DFT results

* ZrN(10-12) surface (P6$_{3}$/mmc): r2SCAN E$_{vac}$ − E$_{F}$ 3.5 eV [experimental value: ZrN (Fm-3m): work function = 3.9 eV]
* Li$_{3}$Ga$_{3}$Te$_{2}$S$_{4}$ (I-42d): DD-r2SCANH with spin-orbit coupling calculated band gap 3.7 eV
* Dy/AlP(110) Schottky contact: r2SCAN with HSE06 band edges (remark: this method failed a lab check: a barrier's change between two contacts on one III–V crystal; this method failed a lab check: a barrier's change between two nitrides or other such compounds on Si or Ge; 4f levels left out) n-type barrier height 0.434 eV, p-type barrier height 1.82 eV
* PbSe(100)/SiS$_{2}$(010) interface: r2SCAN+rVV10 ideal work of separation 0.224 J m-2, smallest cross-interface atomic separation 3.43 Å, interface dipole 0.119 eV
* D03 TaW$_{3}$(2 1 1) surface: r2SCAN specific surface energy 3.7 J m-2
* 36H-SiC: HSE06 calculated band gap 2.7 eV [experimental value: SiC (4H, P63mc): band gap = 3.2 eV (300 K)]
* Cu2Mg11S12 (P-3m1), partner: Ag(001): r2SCAN+rVV10 work of adhesion to Ag(001) (r2SCAN+rVV10) 1.66 J m-2, ratio of work of adhesion to work of cohesion for the interface with Ag(001) (DFT, r2SCAN+rVV10) 0.65, interface energy with Ag(001) (r2SCAN+rVV10) 0.54 J m-2
* Y$_{2}$C(0001)/Ac(111) interface: r2SCAN+rVV10 ideal work of separation 1.68 J m-2, smallest cross-interface atomic separation 3.70 Å, contact potential difference 1.02 eV
* LaPd$_{3}$(111)/Si(111) interface: r2SCAN+rVV10 (remark: this method failed a lab check: work of separation) ideal work of separation 2.88 J m-2
* BaO(100)/Bi$_{2}$Al$_{4}$O$_{9}$(010) interface, lattice match 2: r2SCAN+rVV10 ideal work of separation 0.526 J m-2, smallest cross-interface atomic separation 2.29 Å, interface dipole -1.07 eV
* I-42d SiO2(100) on P-4m2 AlGaAs2(100) [zincblende (110)]: r2SCAN+rVV10 with HSE06 band edges valence band offset ΔE$_{v}$ (positive if lower in AlGaAs$_{2}$) -4.22 eV, conduction band offset ΔE$_{c}$ (positive if lower in AlGaAs$_{2}$) 1.86 eV
* YOF(0001) deposited on MnPS$_{3}$(001): r2SCAN+rVV10 with HSE06 band edges valence band offset ΔE$_{v}$ (positive if lower in MnPS$_{3}$) -0.544 eV, conduction band offset ΔE$_{c}$ (positive if lower in MnPS$_{3}$) 3.13 eV
* TaAs$_{2}$(100)/cubic CuI(110) interface: r2SCAN+rVV10 (remark: this method failed a lab check: work of separation) ideal work of separation 0.728 J m-2
* YScO$_{3}$(100)/cubic ZnS(100) interface, lattice match 2: r2SCAN+rVV10 ideal work of separation 0.917 J m-2, smallest cross-interface atomic separation 1.94 Å, interface dipole -1.03 eV
* MgBr$_{2}$(0001) deposited on Rb$_{2}$Se(111): r2SCAN+rVV10 with HSE06 band edges valence band offset ΔE$_{v}$ (positive if lower in Rb$_{2}$Se) -4.25 eV, conduction band offset ΔE$_{c}$ (positive if lower in Rb$_{2}$Se) -1.42 eV
* Ba2BeSi2O7 (P-421m): r2SCAN heat of formation -3.1 eV atom⁻¹